DFT results

[r2SCAN-D4/SMD//B3LYP-D4] aqueous oxidation of the Si-Si bond of SiH-Si under the dimer of a nine-atom cage cut from Si(100) and capped with H (a cluster model of silicon) by HO2⁻, explicit solvation by 3 extra waters, 1 molar etchant, oxidation in more than one elementary step (remark: this method missed its lab check): Gibbs energy barrier at 25 °C (largest rise from the reactants or any minimum reached first) = 28.3 kJ/mol, log10 of the Eyring rate per bond in s⁻¹ (25 °C, 1 mol/L of etchant) = 7.8
[PBE0-D3(BJ)/SMD//B3LYP-D4] Si–Si bond cleavage by water in the Si cluster model SiH₂(OH)-SiH₂SiH₃ in the aqueous phase, alt. to lowest path found, associative mechanism, pure H₂O, 3 additional explicit H₂O (remark: this method missed its lab check): Gibbs energy barrier at 25 °C (largest rise from the reactants or any minimum reached first) = 92.7 kJ/mol
[ωB97M-V/SMD//B3LYP-D4] solution-phase oxidation by HO₂⁻ of the Si–Si linkage in SiH₂(OH)–SiF₃ (a cluster mimicking silicon, with water as solvent), explicit solvation by 3 extra waters, 1 molar etchant, oxidation in more than one elementary step (remark: this method missed its lab check): Gibbs energy barrier at 25 °C (largest rise from the reactants or any minimum reached first) = 37.5 kJ/mol, log10 of the Eyring rate per bond in s⁻¹ (25 °C, 1 mol/L of etchant) = 6.2
[LC-ωPBE-D3(BJ)/SMD//B3LYP-D4] neutral hydrolysis of the Si–C bond of the SiC or SiCO model cluster Si(OH)₃-CH₂SiH₃ in water, 2 further explicit waters, in pure water, a second alternative to the lowest path found, dissociative path (remark: this method missed its lab check): Gibbs energy barrier at 25 °C (largest rise from the reactants or any minimum reached first) = 210.4 kJ/mol